Relaxed structures from a DFT study of interstitial Ni at the As core of the Lomer edge dislocation in GaAs (F-43m)

They can include metastable forms and reference structures, such as a clean host or a free molecule. Learned potentials proposed many of the starting structures, and made any amorphous part.

The defect in the dipole's cell (As280Ga280Ni, charge -2), relaxed in r2SCAN:
561
Lattice="19.9079 -20.1493 -2.0116 19.9108 20.1493 1.9971 0 0 16.0337" pbc="T T T"
Ga 19.959 -17.997 -0.012
As 22.052 -16.563 -0.013
As 18.093 -16.492 -0.007
Ga 24.432 -12.291 -0.016
Ga 20.45 -12.243 -0.009
Ga 16.545 -12.148 -0.008
Ga 12.63 -11.988 -0.006
As 26.505 -10.9 -0.021
As 18.531 -10.758 -0.009
As 22.459 -10.809 -0.011
As 10.615 -10.68 -0.005
As 14.637 -10.685 -0.007
Ga 8.634 -6.679 -0.004
Ga 12.598 -6.679 -0.006
Ga 16.499 -6.568 -0.007
Ga 20.371 -6.476 -0.008
Ga 24.389 -6.46 -0.005
Ga 28.482 -6.37 0.015
Ga 32.573 -6.378 -0.003
As 10.616 -5.366 -0.004
As 6.729 -5.227 -0.004
As 14.503 -5.229 -0.006
As 18.353 -5.039 -0.007
As 22.316 -5.024 -0.007
As 26.358 -4.961 0.012
As 34.702 -4.978 -0.016
As 30.537 -4.84 0.018
Ga 9.4 -1.24 -0.005
Ga 11.833 -1.241 -0.005
Ga 5.559 -0.822 -0.003
Ga 15.672 -0.822 -0.006
Ga 1.553 -0.737 -0.002
Ga 19.681 -0.737 -0.008
Ga 23.719 -0.691 -0.004
Ga 27.813 -0.652 0.041
Ga 37.339 -0.692 -0.022
Ga 33.296 -0.619 -0.027
As 19.571 -19.397 1.994
Ga 18.309 -15.083 1.997
Ga 22.263 -15.141 1.993
As 20.341 -13.661 1.996
As 24.348 -13.741 1.991
As 16.476 -13.524 1.996
Ga 18.53 -9.364 1.996
Ga 22.457 -9.367 1.993
Ga 26.491 -9.419 1.983
Ga 10.615 -9.339 2
Ga 14.626 -9.339 1.998
As 8.607 -8.022 2.001
As 12.623 -8.022 1.999
As 16.576 -7.938 1.998
As 20.468 -7.903 1.995
As 24.462 -7.937 1.99
As 28.49 -7.916 1.982
Ga 10.615 -4.033 2
Ga 6.847 -3.866 2.001
Ga 14.383 -3.867 1.999
Ga 18.147 -3.626 1.997
Ga 22.1 -3.594 1.998
Ga 26.163 -3.509 2.029
Ga 34.893 -3.518 1.982
As 8.793 -2.515 1.999
As 12.438 -2.517 2
As 5.128 -2.214 2.001
As 16.1 -2.214 1.999
As 20.024 -2.141 1.998
As 24.009 -2.109 2.005
As 37.034 -2.112 1.986
As 32.936 -2.006 1.984
Ga 8.188 1.911 2
Ga 13.039 1.911 1.998
Ga 4.063 2.103 2.002
Ga 17.161 2.104 1.995
Ga 21.168 2.156 1.993
Ga 35.954 2.218 1.99
Ga 25.063 2.258 1.965
Ga 28.784 2.678 2.001
Ga 32.252 2.656 2
As 10.614 3.107 1.999
As 6.248 3.47 2
As 14.979 3.47 1.997
As 19.078 3.59 1.997
As 23.02 3.679 1.985
As 26.759 3.935 1.992
As 34.278 3.917 1.994
As 30.526 4.268 1.991
Ga 8.602 7.717 1.998
Ga 12.63 7.716 1.998
Ga 16.707 7.859 1.996
Ga 20.69 7.91 1.994
Ga 24.593 8.005 1.994
Ga 28.511 8.162 1.993
As 10.617 9.24 1.998
As 14.634 9.25 1.995
As 18.68 9.341 1.995
As 22.608 9.395 1.995
As 26.504 9.466 1.994
Ga 24.645 13.583 1.994
Ga 16.764 13.679 1.997
Ga 20.774 13.673 1.996
As 18.828 15.123 1.998
As 22.789 15.111 1.995
Ga 30.73 -3.409 2.052
As 28.093 -1.975 2.144
Ga 19.959 -17.997 3.999
As 22.052 -16.563 3.997
As 18.093 -16.492 4.001
Ga 24.433 -12.29 3.997
Ga 20.45 -12.243 4.001
Ga 16.545 -12.148 4.001
Ga 12.63 -11.988 4.004
As 26.505 -10.898 3.996
As 18.531 -10.758 4.001
As 22.459 -10.809 4
As 10.615 -10.68 4.004
As 14.636 -10.685 4.003
Ga 8.634 -6.68 4.005
Ga 12.597 -6.68 4.003
Ga 16.495 -6.569 4.002
Ga 20.363 -6.479 4
Ga 24.369 -6.485 3.999
Ga 28.44 -6.456 3.997
Ga 32.653 -6.43 3.997
As 10.615 -5.366 4.004
As 6.73 -5.227 4.005
As 14.501 -5.229 4.003
As 18.348 -5.04 4.002
As 22.307 -5.031 3.999
As 26.336 -5.006 4.001
As 30.527 -5.047 3.997
As 34.727 -4.971 3.994
Ni 29.483 -2.891 3.997
Ga 9.397 -1.24 4.004
Ga 11.83 -1.242 4.004
Ga 5.56 -0.821 4.006
Ga 15.662 -0.821 4.002
Ga 1.554 -0.736 4.008
Ga 19.657 -0.734 4
Ga 23.665 -0.684 4.002
Ga 37.343 -0.69 3.992
Ga 33.29 -0.619 3.997
Ga 27.57 -0.478 3.995
As 7.754 0.53 4.005
As 13.47 0.531 4.003
As 3.689 0.7 4.008
As 17.528 0.703 4
As 21.539 0.761 4.002
As 35.464 0.841 3.996
As 25.465 0.932 3.998
As 29.242 1.34 4
As 31.748 1.303 3.994
Ga 10.615 4.633 4.004
Ga 6.407 4.912 4.005
Ga 14.822 4.912 4.002
Ga 18.872 5.011 4.003
Ga 22.825 5.077 4
Ga 26.672 5.302 3.999
Ga 34.372 5.294 3.994
Ga 30.525 5.565 3.997
As 8.584 6.212 4.004
As 12.646 6.212 4.003
As 16.788 6.41 4.003
As 20.792 6.493 4
As 24.659 6.633 4
As 28.515 6.829 3.998
As 32.535 6.829 3.996
Ga 10.618 10.74 4.006
Ga 14.646 10.734 3.998
Ga 18.682 10.785 4
Ga 22.611 10.788 4
Ga 26.515 10.811 3.998
As 12.649 12.247 3.996
As 16.677 12.216 4.001
As 20.672 12.248 4
As 24.565 12.213 3.999
Ga 22.991 16.524 4
Ga 19.038 16.554 4.002
As 21.112 18.007 4.001
As 28.09 -1.971 5.849
Ga 30.728 -3.404 5.944
As 19.57 -19.397 6.004
Ga 18.309 -15.083 6.006
Ga 22.263 -15.141 6.003
As 20.341 -13.661 6.006
As 24.348 -13.741 6.003
As 16.475 -13.526 6.004
Ga 18.53 -9.365 6.006
Ga 22.457 -9.367 6.007
Ga 26.492 -9.419 6.009
Ga 10.615 -9.339 6.009
Ga 14.625 -9.34 6.008
As 8.607 -8.021 6.01
As 12.623 -8.022 6.008
As 16.575 -7.938 6.007
As 20.468 -7.904 6.006
As 24.462 -7.937 6.007
As 28.491 -7.914 6.012
Ga 10.615 -4.032 6.008
Ga 6.847 -3.865 6.01
Ga 14.383 -3.867 6.008
Ga 18.147 -3.626 6.006
Ga 22.099 -3.594 6
Ga 26.162 -3.508 5.972
Ga 34.893 -3.516 6.006
As 8.793 -2.514 6.009
As 12.438 -2.516 6.008
As 5.128 -2.213 6.01
As 16.1 -2.213 6.006
As 20.024 -2.141 6.003
As 24.008 -2.11 5.999
As 37.035 -2.111 5.997
As 32.937 -2.004 6.011
Ga 8.187 1.911 6.01
Ga 13.039 1.911 6.008
Ga 4.063 2.103 6.012
Ga 17.162 2.104 6.007
Ga 21.169 2.156 6.011
Ga 35.954 2.218 6.001
Ga 25.064 2.258 6.031
Ga 28.785 2.678 6
Ga 32.252 2.655 5.987
As 10.614 3.106 6.009
As 6.247 3.47 6.01
As 14.979 3.47 6.008
As 19.079 3.59 6.009
As 23.021 3.679 6.014
As 26.76 3.936 6.008
As 34.277 3.917 5.995
As 30.527 4.268 6.003
Ga 8.6 7.715 6.009
Ga 12.633 7.715 6.009
Ga 16.706 7.86 6.009
Ga 20.689 7.91 6.006
Ga 24.593 8.006 6.007
Ga 28.511 8.162 6.002
As 10.617 9.235 6.009
As 14.633 9.254 6.01
As 18.68 9.342 6.006
As 22.608 9.395 6.006
As 26.504 9.466 6.004
Ga 24.647 13.582 6.004
Ga 16.776 13.673 6.007
Ga 20.779 13.671 6.005
As 18.836 15.122 6.007
As 22.793 15.111 6.004
Ga 19.96 -17.998 8.009
As 22.053 -16.562 8.007
As 18.097 -16.489 8.012
Ga 24.433 -12.291 8.01
Ga 20.45 -12.242 8.011
Ga 16.544 -12.149 8.009
Ga 12.63 -11.99 8.015
As 26.506 -10.9 8.012
As 18.531 -10.759 8.01
As 22.459 -10.809 8.012
As 10.616 -10.681 8.014
As 14.636 -10.686 8.012
Ga 8.634 -6.678 8.014
Ga 12.599 -6.679 8.012
Ga 16.499 -6.567 8.011
Ga 20.371 -6.476 8.009
Ga 24.39 -6.46 8.002
Ga 28.483 -6.37 7.981
Ga 32.573 -6.378 7.996
As 10.616 -5.365 8.013
As 6.729 -5.226 8.014
As 14.504 -5.228 8.012
As 18.354 -5.039 8.01
As 22.316 -5.025 8.005
As 26.359 -4.96 7.989
As 34.702 -4.978 8.002
As 30.537 -4.839 7.976
Ga 9.4 -1.239 8.013
Ga 11.833 -1.241 8.013
Ga 5.559 -0.821 8.015
Ga 15.672 -0.821 8.012
Ga 1.553 -0.736 8.018
Ga 19.681 -0.737 8.009
Ga 23.72 -0.691 8.008
Ga 27.812 -0.652 7.955
Ga 37.34 -0.691 8.005
Ga 33.296 -0.617 8.021
As 7.754 0.53 8.014
As 13.477 0.53 8.012
As 3.689 0.7 8.017
As 17.543 0.7 8.01
As 21.574 0.752 8.011
As 25.605 0.832 7.992
As 35.468 0.845 8.009
As 29.281 1.321 7.994
As 31.775 1.319 7.995
Ga 10.615 4.633 8.014
Ga 6.407 4.912 8.015
Ga 14.823 4.912 8.013
Ga 18.874 5.01 8.015
Ga 22.824 5.077 8.02
Ga 26.678 5.301 8.012
Ga 34.371 5.29 8
Ga 30.527 5.563 8.008
As 8.584 6.212 8.014
As 12.647 6.212 8.014
As 16.79 6.409 8.014
As 20.793 6.494 8.014
As 24.661 6.63 8.012
As 28.518 6.83 8.008
As 32.536 6.828 8.006
Ga 10.618 10.741 8.012
Ga 14.646 10.734 8.021
Ga 18.682 10.785 8.012
Ga 22.611 10.788 8.011
Ga 26.516 10.811 8.009
As 12.649 12.247 8.021
As 16.677 12.217 8.014
As 20.672 12.248 8.011
As 24.566 12.213 8.008
Ga 22.991 16.525 8.008
Ga 19.039 16.554 8.011
As 21.112 18.008 8.01
As 19.564 -19.4 10.011
Ga 18.311 -15.081 10.015
Ga 22.265 -15.14 10.012
As 20.343 -13.66 10.015
As 24.35 -13.739 10.014
As 16.476 -13.525 10.014
Ga 18.533 -9.363 10.014
Ga 22.467 -9.358 10.012
Ga 26.51 -9.39 10.004
Ga 30.524 -9.392 10.006
Ga 10.617 -9.337 10.017
Ga 14.628 -9.338 10.015
As 8.608 -8.02 10.018
As 12.625 -8.021 10.016
As 16.579 -7.937 10.015
As 20.473 -7.901 10.013
As 24.472 -7.92 10.009
As 28.51 -7.867 9.999
Ga 10.617 -4.032 10.017
Ga 6.846 -3.864 10.018
Ga 14.389 -3.866 10.016
Ga 18.162 -3.624 10.014
Ga 22.132 -3.592 10.01
Ga 26.229 -3.515 10.005
Ga 34.831 -3.515 10.007
Ga 30.534 -3.355 10.003
As 8.793 -2.514 10.017
As 12.441 -2.517 10.017
As 5.124 -2.214 10.018
As 16.11 -2.215 10.015
As 20.045 -2.143 10.012
As 24.057 -2.115 10.011
As 37.001 -2.116 10.005
As 28.218 -2.014 9.992
As 32.846 -2.009 10.011
Ga 8.189 1.911 10.019
Ga 13.044 1.91 10.017
Ga 4.064 2.103 10.021
Ga 17.171 2.103 10.015
Ga 21.185 2.15 10.016
Ga 25.109 2.206 10.004
Ga 35.959 2.22 10.012
Ga 28.789 2.651 10.009
Ga 32.261 2.659 10.001
As 10.616 3.107 10.018
As 6.249 3.47 10.02
As 14.985 3.469 10.017
As 19.09 3.586 10.018
As 23.053 3.652 10.012
As 26.769 3.919 10.01
As 34.284 3.92 10.006
As 30.523 4.255 10.006
Ga 8.602 7.717 10.018
Ga 12.631 7.716 10.019
Ga 16.708 7.859 10.02
Ga 20.69 7.91 10.018
Ga 24.596 8.004 10.016
Ga 28.512 8.161 10.013
As 10.618 9.24 10.02
As 14.635 9.25 10.024
As 18.68 9.342 10.017
As 22.609 9.394 10.015
As 26.506 9.465 10.013
Ga 24.645 13.584 10.012
Ga 16.763 13.68 10.018
Ga 20.774 13.674 10.014
As 18.828 15.123 10.015
As 22.789 15.111 10.012
Ga 19.958 -17.999 12.014
As 22.052 -16.565 12.013
As 18.096 -16.491 12.017
Ga 24.441 -12.279 12.014
Ga 20.454 -12.239 12.018
Ga 16.546 -12.149 12.018
Ga 12.631 -11.99 12.018
As 26.515 -10.879 12.013
As 18.533 -10.758 12.018
As 22.464 -10.803 12.017
As 10.616 -10.681 12.02
As 14.637 -10.686 12.018
Ga 8.634 -6.678 12.022
Ga 12.6 -6.678 12.02
Ga 16.501 -6.566 12.019
Ga 20.375 -6.474 12.017
Ga 24.393 -6.459 12.015
Ga 28.489 -6.381 12.014
Ga 32.566 -6.384 12.013
As 10.617 -5.365 12.021
As 6.729 -5.226 12.022
As 14.505 -5.228 12.02
As 18.357 -5.038 12.018
As 22.323 -5.023 12.016
As 26.368 -4.969 12.018
As 34.689 -4.976 12.01
As 30.529 -4.865 12.013
Ga 9.401 -1.239 12.021
Ga 11.834 -1.241 12.021
Ga 5.558 -0.822 12.023
Ga 15.676 -0.822 12.019
Ga 1.548 -0.738 12.025
Ga 19.688 -0.738 12.017
Ga 23.728 -0.699 12.019
Ga 37.33 -0.694 12.008
Ga 27.786 -0.632 12.014
Ga 33.273 -0.624 12.014
As 7.754 0.529 12.022
As 13.479 0.528 12.02
As 3.687 0.699 12.025
As 17.548 0.698 12.018
As 21.582 0.748 12.019
As 25.604 0.835 12.016
As 35.457 0.841 12.012
As 29.282 1.321 12.017
As 31.774 1.325 12.011
Ga 10.617 4.634 12.023
Ga 6.41 4.914 12.024
Ga 14.824 4.912 12.021
Ga 18.879 5.008 12.022
Ga 22.838 5.06 12.017
Ga 26.679 5.288 12.017
Ga 34.372 5.292 12.011
Ga 30.524 5.551 12.014
As 8.586 6.215 12.024
As 12.647 6.214 12.023
As 16.793 6.408 12.024
As 20.803 6.485 12.018
As 24.666 6.624 12.018
As 28.517 6.822 12.015
As 32.531 6.821 12.013
Ga 14.636 10.752 12.019
Ga 18.679 10.789 12.019
Ga 22.61 10.79 12.018
Ga 26.516 10.813 12.016
As 16.673 12.222 12.021
As 20.67 12.249 12.018
As 24.565 12.215 12.016
As 12.636 12.272 12.016
Ga 22.983 16.526 12.017
Ga 19.016 16.557 12.019
As 21.1 18.007 12.018
As 19.569 -19.398 14.018
Ga 18.309 -15.084 14.022
Ga 22.263 -15.141 14.016
As 20.341 -13.661 14.02
As 24.349 -13.74 14.014
As 16.475 -13.526 14.023
Ga 18.534 -9.363 14.021
Ga 22.467 -9.358 14.022
Ga 26.51 -9.39 14.021
Ga 30.524 -9.392 14.022
Ga 10.616 -9.339 14.024
Ga 14.627 -9.339 14.022
As 8.607 -8.021 14.025
As 12.624 -8.022 14.024
As 16.578 -7.938 14.022
As 20.473 -7.9 14.021
As 24.472 -7.92 14.021
As 28.511 -7.866 14.029
Ga 10.617 -4.032 14.025
Ga 6.846 -3.864 14.026
Ga 14.389 -3.866 14.024
Ga 18.162 -3.624 14.023
Ga 22.131 -3.592 14.022
Ga 26.228 -3.515 14.03
Ga 34.831 -3.515 14.014
Ga 30.533 -3.355 14.024
As 8.793 -2.514 14.025
As 12.441 -2.517 14.025
As 5.124 -2.214 14.027
As 16.11 -2.215 14.024
As 20.045 -2.143 14.022
As 24.056 -2.115 14.027
As 37.001 -2.116 14.012
As 28.217 -2.013 14.037
As 32.846 -2.01 14.016
Ga 8.188 1.91 14.026
Ga 13.044 1.91 14.024
Ga 4.064 2.102 14.028
Ga 17.171 2.102 14.021
Ga 21.186 2.149 14.022
Ga 25.108 2.205 14.027
Ga 35.957 2.219 14.013
Ga 28.79 2.65 14.027
Ga 32.262 2.658 14.02
As 10.616 3.105 14.025
As 6.249 3.469 14.026
As 14.985 3.468 14.023
As 19.091 3.584 14.024
As 23.053 3.651 14.022
As 26.77 3.918 14.024
As 34.284 3.921 14.016
As 30.523 4.255 14.022
Ga 8.603 7.726 14.025
Ga 12.629 7.724 14.025
Ga 16.702 7.866 14.024
Ga 20.689 7.91 14.017
Ga 24.595 8.005 14.019
Ga 28.512 8.161 14.016
As 10.616 9.251 14.026
As 14.628 9.264 14.026
As 18.679 9.342 14.02
As 22.608 9.394 14.02
As 26.505 9.465 14.018
Ga 24.644 13.585 14.02
Ga 16.755 13.685 14.024
Ga 20.77 13.675 14.022
As 18.823 15.124 14.023
As 22.787 15.111 14.02
As 7.754 0.529 16.03
As 13.476 0.529 16.028
As 3.689 0.699 16.032
As 17.543 0.7 16.026
As 21.573 0.752 16.028
As 25.604 0.832 16.039
As 35.467 0.844 16.017
As 29.282 1.319 16.041
As 31.777 1.32 16.026
Ga 10.615 4.633 16.027
Ga 6.409 4.913 16.029
Ga 14.822 4.913 16.026
Ga 18.874 5.01 16.024
Ga 22.824 5.077 16.013
Ga 26.678 5.301 16.021
Ga 34.371 5.29 16.022
Ga 30.527 5.563 16.02
As 8.585 6.215 16.027
As 12.645 6.214 16.026
As 16.789 6.409 16.025
As 20.793 6.493 16.021
As 24.661 6.63 16.022
As 28.518 6.83 16.021
As 32.536 6.828 16.02
Ga 14.636 10.752 16.033
Ga 18.68 10.787 16.025
Ga 22.61 10.788 16.024
Ga 26.516 10.811 16.023
As 16.674 12.221 16.026
As 20.67 12.248 16.025
As 24.565 12.213 16.023
As 12.636 12.272 16.035
Ga 22.983 16.525 16.025
Ga 19.016 16.556 16.027
As 21.1 18.006 16.026
